DFT results

[r²SCAN+D3(BJ)] AsP5 (Cm) (remark: without LO-TO splitting): highest Γ-point phonon frequency = 482 1/cm
[HSE06] SbSe2Y3 (Immm) (remark: without LO-TO splitting): highest Γ-point phonon frequency = 221 1/cm
[PBEsol] Al4CuPdSc2 (Amm2) (remark: without LO-TO splitting): highest Γ-point phonon frequency = 381 1/cm
[PBEsol] AlHf2N (Immm) (remark: without LO-TO splitting): highest Γ-point phonon frequency = 638 1/cm
[PET-OMat-S (machine-learned potential)] TiV6Ga (Amm2) (remark: without LO-TO splitting): highest Γ-point phonon frequency = 289 1/cm
[r2SCAN] ordered Sn1.5Ge0.5C (Imm2) (remark: without LO-TO splitting): highest Γ-point phonon frequency = 571 1/cm
[LDA] hexagonal vanadium diboride, uniaxially strained by +3% along [0001], zero transverse strain (remark: without LO-TO splitting): highest Γ-point phonon frequency = 958 1/cm
[HSE06+D3] SbNS2Cl6 (Immm), at 0.5 GPa (remark: without LO-TO splitting): highest Γ-point phonon frequency = 1584 1/cm
[PET-OMat-S+D3(BJ) (machine-learned potential)] AgHS (Aem2), ε_biax = +0.75% in the (100) plane (remark: without LO-TO splitting): highest Γ-point phonon frequency = 2375 1/cm
[vdW-DF2] ordered Cd0.25Hg0.75Se0.75Te0.25 (R3m) (remark: without LO-TO splitting): highest Γ-point phonon frequency = 156 1/cm
[PET-OMat-S (machine-learned potential)] Co3CuTi4 (Pmmm) (remark: without LO-TO splitting): highest Γ-point phonon frequency = 293 1/cm
[r2SCAN] Al3Ir2 (P-3m1) (remark: without LO-TO splitting): highest Γ-point phonon frequency = 369 1/cm